Simulation summary

Calculations on Y2Rh5AgB2 (P4/mbm) with r²SCAN yield a spectral reflectance R(λ) at 450 nm of 47 %, a spectral reflectance R(λ) at 550 nm of 52 %, a spectral reflectance R(λ) at 633 nm of 60 % and a spectral reflectance R(λ) at 650 nm of 60 %. With r²SCAN, we obtain for La2CuGeN (P21/m) a spectral reflectance R(λ) at 450 nm of 36 %, a spectral reflectance R(λ) at 550 nm of 33 %, a spectral reflectance R(λ) at 633 nm of 35 % and a spectral reflectance R(λ) at 650 nm of 35 %. Calculations on YRh4Ga3 (R-3m) with r²SCAN yield a spectral reflectance R(λ) at 450 nm of 45 %, a spectral reflectance R(λ) at 550 nm of 52 %, a spectral reflectance R(λ) at 633 nm of 53 % and a spectral reflectance R(λ) at 650 nm of 53 %. Calculations on Ni8BP2 (C2/m) with r²SCAN yield a spectral reflectance R(λ) at 450 nm of 50 %, a spectral reflectance R(λ) at 550 nm of 51 %, a spectral reflectance R(λ) at 633 nm of 54 % and a spectral reflectance R(λ) at 650 nm of 54 %. Calculations on Sc2Pd3Ge2 (C2/m) with r²SCAN yield a spectral reflectance R(λ) at 450 nm of 52 %, a spectral reflectance R(λ) at 550 nm of 50 %, a spectral reflectance R(λ) at 633 nm of 53 % and a spectral reflectance R(λ) at 650 nm of 53 %. Calculations on BaPtAl (P4/nmm) with r2SCAN+rVV10 yield a spectral reflectance R(λ) at 450 nm of 44 %, a spectral reflectance R(λ) at 550 nm of 60 %, a spectral reflectance R(λ) at 633 nm of 66 % and a spectral reflectance R(λ) at 650 nm of 66 %. Calculations on Cu2Ag3Au2 (Cmmm) with r²SCAN yield a spectral reflectance R(λ) at 450 nm of 59 %, a spectral reflectance R(λ) at 550 nm of 68 %, a spectral reflectance R(λ) at 633 nm of 80 % and a spectral reflectance R(λ) at 650 nm of 82 %. Calculations on La2ScPt3Ge4 (P-4m2) with r²SCAN yield a spectral reflectance R(λ) at 450 nm of 47 %, a spectral reflectance R(λ) at 550 nm of 44 %, a spectral reflectance R(λ) at 633 nm of 49 % and a spectral reflectance R(λ) at 650 nm of 51 %. Calculations on La3PTe2 (C2/c) with r2SCAN+rVV10 yield a spectral reflectance R(λ) at 450 nm of 25 %, a spectral reflectance R(λ) at 550 nm of 22 %, a spectral reflectance R(λ) at 633 nm of 15 % and a spectral reflectance R(λ) at 650 nm of 13 %. With r²SCAN, we obtain for La5Pt2Ge5 (C2/m) a spectral reflectance R(λ) at 450 nm of 46 %, a spectral reflectance R(λ) at 550 nm of 47 %, a spectral reflectance R(λ) at 633 nm of 46 % and a spectral reflectance R(λ) at 650 nm of 47 %. With r²SCAN, we obtain for HoIn (Pm-3m) a spectral reflectance R(λ) at 450 nm of 64 %, a spectral reflectance R(λ) at 550 nm of 61 %, a spectral reflectance R(λ) at 633 nm of 61 % and a spectral reflectance R(λ) at 650 nm of 62 %. With r²SCAN, we obtain for YMgInAl (Pmmm) a spectral reflectance R(λ) at 450 nm of 65 %, a spectral reflectance R(λ) at 550 nm of 64 %, a spectral reflectance R(λ) at 633 nm of 61 % and a spectral reflectance R(λ) at 650 nm of 60 %. Calculations on ScRu5Ga6 (Immm) with r²SCAN yield a spectral reflectance R(λ) at 450 nm of 47 %, a spectral reflectance R(λ) at 550 nm of 48 %, a spectral reflectance R(λ) at 633 nm of 51 % and a spectral reflectance R(λ) at 650 nm of 51 %. With r²SCAN, we obtain for Zr2NbB6 (P6/mmm) a spectral reflectance R(λ) at 450 nm of 49 %, a spectral reflectance R(λ) at 550 nm of 50 %, a spectral reflectance R(λ) at 633 nm of 49 % and a spectral reflectance R(λ) at 650 nm of 49 %. Calculations on PtInSb (P4/nmm) with r²SCAN yield a spectral reflectance R(λ) at 450 nm of 53 %, a spectral reflectance R(λ) at 550 nm of 47 %, a spectral reflectance R(λ) at 633 nm of 52 % and a spectral reflectance R(λ) at 650 nm of 53 %. With r2SCAN+rVV10, we obtain for La3SbAs2 (Immm) a spectral reflectance R(λ) at 450 nm of 35 %, a spectral reflectance R(λ) at 550 nm of 33 %, a spectral reflectance R(λ) at 633 nm of 34 % and a spectral reflectance R(λ) at 650 nm of 35 %.